Computed values

[PBE] BeAl6O10 [P21/c]: lattice parameter along the a axis = 9.012 angstrom, length of lattice vector b = 13.965 angstrom
[PBEsol] LiNO3 [R-3c, No. 167]: mean atomic volume = 9.5 Å³/atom
[r2SCANh] Na2Ti2As2O [I4/mmm, No. 139]: theoretical minimum direct energy gap = 0.70 eV
[r2SCAN0] B2 RhAl: lattice parameter along the a axis = 2.954 angstrom; vs measured: a = 2.981 Å (B2)